{"formula": "CaRh₂PdC", "sg": "P4/mmm, no. 123", "xc": "DFT (r2SCAN)", "shortest Rh–C bond length [Å]": 2.05, "shortest Pd–C bond length [Å]": 2.16, "shortest Ca–Pd bond length [Å]": 2.89}